vacant O site near the boundary between a nitrided SiO2 film and the polar faces of the 4H polytype of SiC, 4.6 Å into the amorphous SiO2 from interface 1, the Si face, (0001), of 4H-SiC against nitrided SiO2, at a site bonded to 2 Si by HSE (remark: one site in one model; this method missed its lab check) -> 29Si isotropic hyperfine interaction at the main spin-bearing atom, charge state +1 -1039.3 MHz
V_Si near the SiO2/Si(001) interface, model 3, 2.0 Å into the Si from interface 2, at a site bonded to 4 Si by HSE (remark: one site in one model; the defect moves or rebonds away from this site; this method missed its lab check) -> 29Si isotropic hyperfine interaction at the main spin-bearing atom, charge state -1 -188.0 MHz
Si dangling bond (backed by three Si) near the interface of HfO2/nitrided SiO2 on Si(001), 0.5 Å into the Si from interface 4, the lower (001) face of Si against SiO2 by HSE (remark: one site in one model; this method missed its lab check) -> 29Si isotropic hyperfine interaction at the main spin-bearing atom, charge state 0 -260.3 MHz
missing N atom near the interface of a Si4O5N2 film on Si(001), 0.4 Å into the amorphous Si4O5N2 from interface 1, at a site bonded to 3 Si by HSE (remark: one site in one model; this method missed its lab check) -> 29Si isotropic hyperfine interaction at the main spin-bearing atom, charge state 0 -229.8 MHz
V_Si defect in the near-interface region of SiO2-on-Si0.75Ge0.25(110) with Si0.75Ge0.25 pseudomorphically strained to Si, 4.5 Å into the Si0.75Ge0.25 from interface 2, at a site bonded to 1 Ge + 3 Si by HSE (remark: one site in one model; this method missed its lab check) -> 29Si isotropic hyperfine interaction at the main spin-bearing atom, charge state +1 -202.5 MHz
near-interface H interstitial in Si3N4/Si(001), 7.2 Å into the Si from interface 1, bonded to 2 Si at charge +1, bonded to 1 Si at charge -1 by HSE (remark: one site in one model; this method missed its lab check) -> 29Si isotropic hyperfine interaction at the main spin-bearing atom, charge state 0 -112.4 MHz
H interstitial at the interface of coherently strained Si0.75Ge0.25 on Si(001), 8.3 Å into the Si0.75Ge0.25 from interface 1, bonded to 2 Si at charge +1, bonded to 1 Si at charge -1 by HSE (remark: one site in one model; this method missed its lab check) -> 29Si isotropic hyperfine interaction at the main spin-bearing atom, charge state 0 -108.7 MHz
a Si dangling bond (backed by two Si and one Ge) near the interface of SiO2 on Si0.5Ge0.5(001) strained to Si, 0.8 Å into the Si0.5Ge0.5 from interface 2 by HSE (remark: one site in one model; this method missed its lab check) -> 29Si isotropic hyperfine interaction at the main spin-bearing atom, charge state 0 -310.5 MHz
oxygen vacancy with added hydrogen near the interface between HfO2 and (001) silicon, 0.3 Å into the amorphous HfO2 from interface 1, the upper (001) face of Si against HfO2 by HSE (remark: one site in one model; the passivant doesn't stay bonded at the defect; the defect moves or rebonds away from this site; this method missed its lab check) -> 29Si isotropic hyperfine interaction at the main spin-bearing atom, charge state +2 -206.3 MHz
an O vacancy with added H near the interface of HfO2/SiO2 on Si0.75Ge0.25(001) strained to Si, 0.1 Å into the amorphous SiO2 from interface 1, the upper (001) face of Si0.75Ge0.25 against SiO2 by HSE (remark: one site in one model; this method missed its lab check) -> 29Si isotropic hyperfine interaction at the main spin-bearing atom, charge state 0 -407.4 MHz